Calculated properties

## *CCHCHCHCHCC + *O → *CCHCHCCHCC + *OH on Ru(10-15)
r2SCAN+rVV10//rev-vdW-DF2 results
remark: not checked against measurements
reaction energy E_rxn, non-interacting separate adsorbates: -0.05 eV

## amorphous HfO2 with 6.7 OH per nm², reaction [C4H9S]* + Hf(OtBu)4 → OtBu* + [C4H9S]Hf(OtBu)3 (Hf(OtBu)4 = tetrakis(tert-butoxo)hafnium) at a full inhibitor layer of butanethiol (bound by BuSH + OH* → C4H9S* + H2O; 3.3 per nm²), 1.19 nm² cell
ωB97M-V//r2SCAN+rVV10 results
remark: not checked against measurements; one patch of a glass that a learned potential made
energy change of reaction from isolated reactants to adsorbed products: -0.75 eV

## SiIOC(CH3)(CHC(CH3)(O))* → SiOC(CH3)(CHC(CH3)(O))* + I* on the Ru/Si-terminated (110) surface of CsCl-type RuSi
RPBE//rev-vdW-DF2 results
remark: not checked against measurements
reaction energy E_rxn, non-interacting separate adsorbates: -0.32 eV

## clean Mo(110), reaction MeSH → CH3S* + H* (by C-H scission; MeSH = methanethiol), 1.12 nm² cell
r2SCAN+rVV10 results
remark: not checked against measurements
energy change from isolated reactants to adsorbed products, surface annealed: -2.32 eV

## fluorinated (111) facet of bixbyite-phase In2O3 with 3.4 bridge-bonded F per nm², etch step HBr(g) → Br (on 3 In) + H (on 1 O) (HBr splitting its H-Br bond, starting over In and O), 1.78 nm² cell
HSE06-D3(BJ)//r2SCAN+rVV10 results
remark: not checked against measurements
product energy relative to the separated reactants: -2.05 eV

## methylated amorphous SiO2 with 2.8 Si-CH3/nm² and 1.4 OH/nm² (model of SiOCH), reaction O-H* + butanal → O-(butanal·H)*, 1.45 nm² cell
optB88-vdW//r2SCAN+rVV10 results
remark: not checked against measurements; one patch of a glass that a learned potential made; the slab may have a lower form
energy change of reaction from isolated reactants to adsorbed products: -0.87 eV

## a-Si3N4 with 4.3 NH2/nm² and 4.3 NH/nm², reaction N-H* + HfCp(OMe)3 → N-Hf(OMe)3* + CpH (HfCp(OMe)3 = (cyclopentadienyl)trimethoxohafnium), 1.16 nm² cell
ωB97M-V//r2SCAN+rVV10 results
remark: not checked against measurements; its edge-sharing tetrahedra may be unusually reactive; one patch of a glass that a learned potential made; the slab has a lower form
energy change of reaction from isolated reactants to adsorbed products: -1.07 eV
reaction energy from the separated reactants to the separated products: -0.40 eV
energy cost of desorbing the volatile by-product: 0.67 eV

## reaction SiCH2CHCH2* → CH2CHCH2* + Si* on Si-terminated PtSi(011) (axes b < a < c)
r2SCAN+rVV10//rev-vdW-DF2 results
remark: not checked against measurements
reaction energy E_rxn, non-interacting separate adsorbates: 0.07 eV

## the reaction SiCH2CHCH2* → CH2CHCH2* + Si* on Co/Si-terminated CoSi(100)
rev-vdW-DF2 results
remark: not checked against measurements
reaction energy E_rxn, non-interacting separate adsorbates: 0.04 eV

## Si(100)-(2×1):Cl with one Cl on each dimer atom, etch step (*Si)SiCl3 + *Si-Cl → *Si-*Si + SiCl4(g) (SiCl4 leaving, with a neighbour's Cl; once the site has reacted with 2 Cl2), 1.18 nm² cell
r2SCAN+rVV10 results
remark: this method missed its lab check on desorption; includes the strain of a crowded layer
reaction energy to the separated products: -0.55 eV

## glassy SiO_x at x = 1.5 (Si44O66 structural model), reaction Si-Si + HF → Si-F + H-Si of one molecule with one Si-Si bond, at one 2.32 Å bond picked as typical, with the attacked Si bonded to 3 O and 1 Si, and the leaving Si to 2 O and 2 Si at angles of 97°, 109° and 130° to the bond
r2SCAN+rVV10 results
remark: this method missed its lab check on reaction energies; the glass is a bond-switching model
reaction energy ΔE referenced to the isolated molecule and the bare glass, negative if favorable: -0.64 eV

## *CH2CC → *CHCC + *H over Co(0001)
r2SCAN+rVV10//rev-vdW-DF2 results
remark: not checked against measurements
reaction energy E_rxn, non-interacting separate adsorbates: 0.09 eV